According to r²SCAN+rVV10, a (001) slab in vacuum with 6 cation layers cleaved from bulk α-PbO2-type TiO2 (space group Pbcn) (indexed on a 4.5 × 5.5 × 4.9 Å cell, 2×1 cell, with 2 HF taken up on each face per 50 Å² cell) (remark: not checked against measurements) has an average cation–F bond length for surface F coordinated to 1 cation of 1.81 angstrom, an average Bader charge of surface F bonded to 1 cation of -0.66 e, a mean surface M–(μ_2-O) bond distance of 1.82 angstrom, an average Bader charge of surface O_2c of -1.07 e, a mean surface M–(μ_3-O) bond distance of 1.99 angstrom and an average Bader charge of surface O_3c of -1.19 e.